Simulation summary

DFT (PBEsol) gives a (110)-oriented surface of L21 Co₂FeAl (4.0 Å film) a surface energy of 2.55 J/m².
DFT (PBEsol) predicts that the (010) surface of β-Ag2Te [P21/c] (4.4 Å film) has a surface energy of 0.35 J/m².
PET-OMat-S (machine-learned potential) gives a (001)-oriented surface of tetragonal MnFeAl₂Sn₂ [P4̄m2, no. 115] (12.0 Å film) a surface energy of 0.71 J/m².
PBE+D3 gives a (001)-oriented surface of rutile tin dioxide (4.8 Å film) a surface energy of 2.13 J/m².
WC predicts that a (001)-oriented surface of Ruddlesden-Popper barium orthoplumbate [I4/mmm, no. 139] (19.9 Å film) (remark: doubtful: it includes the strain energy of another functional's geometry) has a surface energy of 0.59 J/m².
DFT-LDA gives a (111)-oriented surface of cubic PdMg₃ [Pm3̄m, no. 221] (9.6 Å film) (remark: doubtful: it includes the strain energy of another functional's geometry) a surface energy of 1.04 J/m².
DFT-LDA predicts that a (001)-oriented surface of scheelite lanthanum niobate (8.8 Å film) (remark: doubtful: it includes the strain energy of another functional's geometry) has a surface energy of 0.91 J/m².
DFT-LDA gives a (112̄0)-oriented surface of rhombohedral PbCdSeTe [R3m, no. 160] (8.5 Å film) a surface energy of 0.40 J/m².
CHGNet 0.3.0 (machine-learned potential) gives a (001)-oriented surface of cubic BaPtSi [P2₁3, no. 198] (9.9 Å film) a surface energy of 0.48 J/m².
RPBE predicts that the (001) surface of Co [Fm-3m] (3.5 Å film) (remark: doubtful: it includes the strain energy of another functional's geometry) has a surface energy of 2.17 J/m². Measurements on Co (Fm-3m) find a mean surface energy of 2.282 J/m² (high temperature, near melting point).
PET-MAD-S 1.6 (machine-learned potential) gives a (001)-oriented surface of molybdenum (9.5 Å film) a surface energy of 3.36 J/m². As measured, Mo (Im-3m) has a mean surface energy of 1.96 J/m² (solid-vapor, at the melting point).
DFT (PBE) predicts that a (101̄0)-oriented surface of hexagonal dihafnium sulfide [P6₃/mmc, no. 194] (5.9 Å film) has a surface energy of 2.01 J/m².
DFT (PBE) gives a (112̄0)-oriented surface of rhombohedral ordered Mg₀.₂₅Zn₀.₇₅S₀.₇₅Se₀.₂₅ [R3m, no. 160] (3.9 Å film) a surface energy of 0.31 J/m².
DFT (PBE) predicts that a (110)-oriented surface of tetragonal RuIr [P4/mmm, no. 123] (5.7 Å film) (remark: doubtful: it includes the strain energy of another functional's geometry) has a surface energy of 3.19 J/m².
BLYP predicts that a (100)-oriented surface of orthorhombic Co₂NiSi₆ [Immm, no. 71] (3.8 Å film) (remark: doubtful: it includes the strain energy of another functional's geometry) has a surface energy of 1.00 J/m².
DFT (PBEsol) gives a (100)-oriented surface of orthorhombic RbKS₃ [Cmc2₁, no. 36] (7.4 Å film) a surface energy of 0.26 J/m².
DFT (PBE) gives the (100) surface of HfO2 [P42/nmc] (8.9 Å film) a surface energy of 1.64 J/m².
CHGNet 0.3.0 (machine-learned potential) predicts that a (0001)-oriented surface of hcp copper [P6₃/mmc, no. 194] (10.3 Å film) has a surface energy of 0.84 J/m². In experiments on Cu (fcc, Fm-3m), the mean surface energy is 1.75 J/m².
WC gives a (0001)-oriented surface of hexagonal AuAg₃ [P6₃/mmc, no. 194] (4.8 Å film) (remark: doubtful: it includes the strain energy of another functional's geometry) a surface energy of 1.18 J/m².
DFT (PBEsol) gives a (110)-oriented surface of chalcopyrite copper indium telluride (4.4 Å film) a surface energy of 0.33 J/m².
DFT (PBE) predicts that a (112̄0)-oriented surface of rhombohedral strontium disilicide [R3̄m, no. 166] (3.9 Å film) (remark: doubtful: it includes the strain energy of another functional's geometry) has a surface energy of 0.75 J/m².
DFT (PBEsol) gives a (111)-oriented surface of nickel (6.0 Å film) a surface energy of 2.31 J/m². Experiment gives Ni (Fm-3m) a mean surface energy of 1.82 J/m².
DFT-LDA gives a (110)-oriented surface of cubic lanthanum trihydride [Fm3̄m, no. 225] (5.9 Å film) (remark: doubtful: it includes the strain energy of another functional's geometry) a surface energy of 1.05 J/m².
MACE-MPA-0 (machine-learned potential) gives a (001)-oriented surface of orthorhombic CaAg [Cmcm, no. 63] (13.7 Å film) a surface energy of 0.59 J/m².